Crystal & System & Theory & Remark & Result \\
\hline
metathesis reaction Ni(CH$_2$CHCH$_2$)$_2$ + AlH$_3$ → NiH(CH$_2$CHCH$_2$) + AlH$_2$(CH$_2$CHCH$_2$) in the gas phase & - & transition-state theory with Eckart tunneling on ωB97M-V//ωB97X-D3(BJ) & not checked against measurements; in ωB97M-V at 300 °C it's limited by the products' separation, so only an upper bound; overstated, as the saddle lies below the reactants; the pair may be trapped as a complex & base-10 logarithm of the high-pressure-limit probability of reaction per collision at 100 °C -12.8; base-10 logarithm of the high-pressure-limit probability of reaction per collision at 200 °C -9.6; base-10 logarithm of the high-pressure-limit probability of reaction per collision at 300 °C -7.5; base-10 logarithm of the high-pressure-limit probability of reaction per collision at 400 °C -6.0 \\
wurtzite AlN with B on 4.17% of the cation sites and Lu on 4.17% of the cation sites & stress-free, one quasi-random Al44B2Lu2N48 cell & r²SCAN+rVV10 & this method missed its lab check & k_t² 6.9 % \\